First-principles data

Task: estimate the HSE06 on r2SCAN geometries result for a Zn atom (neighbours O at 1.83, 1.85 and 1.91 Å; nearest metal Zn at 3.07 Å; 2.56 Å from the defect) at an O vacancy (charge +2; the missing O was bonded to 1 Ga and 3 Zn; nearest metals Zn at 2.2 Å, Ga at 2.5 Å, Zn at 2.6 Å, Zn at 2.7 Å and Zn at 3.4 Å) in amorphous indium gallium zinc oxide with an atomic ratio of In:Ga:Zn = 1:3:6 (remark: such values missed their lab check; a learned potential made the glass).
Answer: zinc-67 quadrupolar coupling C_Q 58.4 MHz and electric field gradient asymmetry parameter 0.41

Q: What does LAK with a full core hole on r2SCAN geometries give for an O atom (of a hydroxyl; neighbours In at 2.12 Å (which has 5 O), In at 2.28 Å (6 O), In at 2.30 Å (6 O); H at 0.987 Å; 0.99 Å from the defect) at interstitial H (charge +1; as a hydroxyl; nearest metals In at 2.4 Å, Ga at 2.7 Å, In at 2.7 Å, In at 2.8 Å and In at 2.9 Å) in amorphous In-Ga oxide (In:Ga = 3:1) (remark: such values missed their lab check; a learned potential made the glass)?
A: The ΔE_onset (O K-edge XAS, relative to the same atom without the defect) is 2.52 eV and the O K-edge NEXAFS centroid shift referenced to the same atom without the defect is 0.92 eV.

Q: What does r2SCAN+rVV10 give for polar orthorhombic (Pca21) Hf0.5Zr0.5O2 with Ga on 6.25% of the cation sites and compensating vacancies on 1.56% of the O sites ((001) film at -1% biaxial strain, one quasi-random Hf15Zr15Ga2O63 cell)?
A: The volume per cation site is 32.88 Å^3, the mean polar displacement of the anions from their fluorite sites is 0.255 Å and the in-plane film stress, averaged over the two in-plane directions (tensile > 0) is -4.5 GPa.

Task: estimate the RPBE on rescaled r2SCAN geometries result for N trapped at a vacancy in rhodium (Rh) (space group #225) (N coordination: 5 Rh, incl. E_f(vacancy), N source: NH3, H2 released) (remark: not checked against measurements).
Answer: E_sol (no ZPE) 3.66 eV and solution energy E_sol with r²SCAN ZPE 3.25 eV

Q: What does r2SCAN+rVV10//rev-vdW-DF2 give for the reaction star-C4* → CCC* + C* on Al/Rh-terminated RhAl(110) (star-C4: three bare carbon atoms around a fourth) (remark: the same calculation in rev-vdW-DF2 missed its lab check)?
A: The intrinsic activation energy of the surface step, from the adsorbed reactant is 0.81 eV.

Q: What does PBEsol on HSE06 geometries give for the model's 63 O atoms bonded to two Si in the amorphous SiO2 in a stack of amorphous SiO2 on rutile SnO2(101) (remark: atoms' shifts narrowly missed their lab check; one small model of the interface; includes this model's interface dipole)?
A: The mean initial-state O 1s binding-energy shift (relative to the mean line inside the rutile SnO2) is -0.61 eV, the lowest initial-state O 1s binding-energy shift (relative to the mean line inside the rutile SnO2) is -1.18 eV and the highest initial-state O 1s binding-energy shift (relative to the mean line inside the rutile SnO2) is 0.07 eV.

Q: What does LAK on r2SCAN geometries give for a Ga atom (neighbours O at 1.82, 1.91 and 1.99 Å; nearest metal Zn at 2.81 Å; 2.94 Å from the defect) with the most spin in its sphere at an O vacancy holding one H (charge 0; as H on metal; the missing O was bonded to 2 Ga and 1 Zn; nearest metals Ga at 1.8 Å, Zn at 2.0 Å, Ga at 2.9 Å, Zn at 3.0 Å and Zn at 3.1 Å) in amorphous Ga-Zn-O with Ga:Zn = 1:1 (remark: a learned potential made the glass; this form is never the stable one in HSE06)?
A: The s-orbital spin population in the atom's PAW sphere is 0.121 electrons, the p-projected spin density integrated over the atomic PAW sphere is 0.107 electrons and the d component of the site-projected spin magnetisation (PAW sphere) is 0.006 electrons.

Q: What does PBEsol ΔSCF on r2SCAN+rVV10 geometries give for an N atom (in a molecule with no bond to the surface; bonded to 2 C and Si; accepting an H bond from O; one of 2 alike) of intact adsorbed SiMe2(NMe2)2 on non-crystalline SiO2 carrying 4.1 OH per nm² of surface (surface coverage 0.69 nm⁻²) (remark: not checked against measurements; one small patch, and a learned potential made the glass; the surface is metastable, as it has a lower form)?
A: The N 1s binding energy shift relative to N bonded to 2 C and one Si in gas-phase SiMe2(NMe2)2 is 0.99 eV.

Q: What does PBEsol give for 4-atom titanium cluster on the (111) surface of copper (lowest-energy isomer identified, without surface reaction) (remark: the same calculation in r2SCAN+rVV10 missed its lab check)?
A: The energy released per atom when isolated adatoms aggregate into the cluster (positive if exothermic) is 0.89 eV, the energy required to detach a single atom from the cluster onto the bare surface as an isolated adatom is 1.15 eV, the energy per atom above the bulk-metal reference is 1.09 eV, the Eb/n relative to isolated gas-phase atoms (positive = bound) is 4.73 eV and the reaction energy for dissociation into adsorbed fragments of 2 and 2 atoms is 1.59 eV.

Task: estimate the r2SCAN result for copper dialuminide (CuAl2) (space group #140) (remark: not checked against measurements).
Answer: bulk Sharvin conductance per unit area in the [1-1-1] direction at 300 K 0.955 ×10¹⁵ S/m²

Task: estimate the optB88-vdW//rev-vdW-DF2 result for Mo(CO)* → Mo* + CO* on the Si-terminated (110) surface of Mo3Si (remark: this method puts whole depositions too far uphill).
Answer: surface reaction energy ΔE, each adsorbate in its own cell 0.13 eV

Q: What does a collision-limit estimate on r2SCAN-D4//PBE0-D3(BJ) give for the gas-phase reaction [Y(SMe)3]2 → 2 Y(SMe)3 (remark: not checked against measurements)?
A: The upper-bound log10 k(p→∞) at 200 °C, with k in s⁻¹ is -11.9, the upper-bound log10 k(p→∞) at 300 °C, with k in s⁻¹ is -6.4 and the upper-bound log10 k(p→∞) at 400 °C, with k in s⁻¹ is -2.6.

Task: estimate the r2SCAN result for C at the coincidence interface of Cu(001) with TiN(001) (one solute atom per 0.83 nm², matched at 13:9 surface cells, rotated by 33.7°, TiN strained by 1.5% and 1.5%) (remark: not checked against measurements; an idealized interface, with no sites tried inside the TiN).
Answer: surface segregation energy of an interstitial solute from bulk Cu onto the Cu fracture surface (< 0 when bound) -1.16 eV

Task: estimate the binary-encounter-Bethe (BEB) theory on Hartree-Fock orbitals with an ωB97M-V threshold result for gaseous TiMeF3 (name: trifluoro(methyl)titanium) (remark: not checked against measurements; Hartree-Fock's electronic state may differ from DFT's).
Answer: peak total electron-impact ionisation cross-section 8.20 Å² and electron energy at the peak of the ionisation cross section 106 eV

Q: What does r2SCAN give for an O atom (bonded to 1 In and 3 Ga; 3.17 Å from the defect) at an O vacancy (charge +2; the missing O was bonded to 1 In and 2 Ga; nearest metals Ga at 2.1 Å, In at 2.2 Å, Ga at 2.4 Å, Zn at 3.0 Å and Ga at 3.0 Å) in melt-quenched amorphous InGaZnO4 (quench rate 270 K/ps) (remark: such values missed their lab check; a learned potential made the glass; includes a lasting rearrangement of the glass)?
A: The C_Q(¹⁷O) is -3.02 MHz and the electric field gradient asymmetry parameter is 0.84.

Task: estimate the r2SCAN+rVV10 result for the reaction SiF4(g) → SiF3* + F* (dissociative adsorption; SiF3 goes to the C atom and F to the Si atom) at an atom of a step's edge and a top atom bonded to it (bare Si and bare C) on otherwise H-passivated 4H-SiC(000-1) surface with bilayer-high steps (lateral cell area of 2.62 nm²) (remark: not checked against measurements).
Answer: energy of the product relative to the separated reactants -3.53 eV

Task: estimate the r2SCAN with a full core hole result for an O atom (neighbours Ga at 1.87 Å (which has 3 O), Ga at 1.87 Å (4 O), Ga at 1.94 Å (5 O); 2.42 Å from the defect) at an O vacancy (charge 0; the missing O was bonded to 3 Ga; nearest metals Ga at 1.3 Å, Ga at 1.7 Å, Ga at 3.0 Å, Ga at 3.2 Å and Ga at 3.3 Å) in amorphous Ga2O3 (1 eV broadening, energy scale calibrated to ZnO's measured peak) (remark: such values missed their lab check; a learned potential made the glass; includes a lasting rearrangement of the glass).
Answer: O K-edge XANES onset energy at σ = 0.25 Mb 532.78 eV, absorption-weighted mean photon energy ⟨E⟩ at the O K edge from 528 to 548 eV 538.86 eV, energy of the 1st of 4 peaks in the oxygen K-edge X-ray absorption spectrum 535.1 eV, energy of the 2nd of 4 maxima in the oxygen K-edge X-ray absorption spectrum 537.0 eV, O K-edge XANES peak position (peak 3 of 4) 539.3 eV and position of the 4th of 4 absorption peaks at the O K edge 544.2 eV

Q: What does r2SCAN give for an O(i) center in palladium silicide (Pd2Si) (space group #189) (minimum-energy O site, 2 Si in the coordination shell, Si dislodged from host lattice sites, O2 as source gas) (remark: not checked against measurements)?
A: The E_sol (no ZPE) is -0.58 eV and the E_sol (with ZPE) is -0.56 eV.

Task: estimate the ωB97M-V//ωB97X-D3(BJ) result for gas-phase RhCl2Br fragmenting into RhClBr and atomic chlorine (remark: not checked against measurements; a ground state's spin is unsure).
Answer: bond strength (BDE, 0 K) 2.03 eV

Q: What does RPBE give for a cluster of 5 In atoms on the bare TiN(100) surface (lowest-energy isomer identified, without surface reaction) (remark: the same calculation in r2SCAN+rVV10 missed its lab check; a larger cell may hold a lower, longer shape)?
A: The energy released per atom when isolated adatoms aggregate into the cluster (positive if exothermic) is 0.53 eV, the energy required to detach a single atom from the cluster onto the bare surface as an isolated adatom is 0.40 eV, the Eb/n relative to isolated gas-phase atoms (positive = bound) is 1.65 eV and the reaction energy for dissociation into adsorbed fragments of 3 and 2 atoms is 0.64 eV.

Task: estimate the r2SCAN result for an In atom (bonded to 6 O; 2.88 Å from the defect) at interstitial H (charge +1; as a hydroxyl; nearest metals Zn at 2.4 Å, Zn at 2.6 Å, In at 2.7 Å, In at 2.9 Å and Zn at 3.0 Å) in amorphous indium gallium zinc oxide with an atomic ratio of In:Ga:Zn = 5:1:6 (remark: not checked against measurements; a learned potential made the glass; without the cell's charged background, about 0.2 eV higher per unit of positive charge; with the core hole its sign may differ).
Answer: initial-state In 1s core-level binding energy shift relative to the In average in the defect-free film -0.30 eV and initial-state In 1s core-level binding energy shift relative to the same atom in the defect-free structure 0.32 eV

Task: estimate the B2GP-PLYP-D3(BJ)//ωB97X-D3(BJ) result for the gas-phase dissociative ionization e⁻ + SnCl4(NCMe) → SnCl4 + MeCN⁺ + 2 e⁻ (NCMe: acetonitrile) (remark: not checked against measurements).
Answer: thermochemical onset at 0 K 12.39 eV

Q: What does r2SCAN+rVV10 give for the reaction Al* + TMEDA(g) → Al(TMEDA)* (TMEDA = tetramethylethylenediamine) at a top Al atom (originally bonded to 2 O and 2 F) on amorphous Al2O3 with 7.2 F per nm² (1.11 nm² cell) (remark: not checked against measurements; one patch of a glass that a learned potential made; the surface is metastable, as it has a lower form)?
A: The ΔE of ligand uptake is -2.18 eV.

Task: estimate the r2SCAN-D4//ωB97X-D3(BJ) result for gas-phase GeHFCl fragmenting into GeFCl and atomic hydrogen (remark: not checked against measurements).
Answer: bond strength (BDE, 0 K) 1.28 eV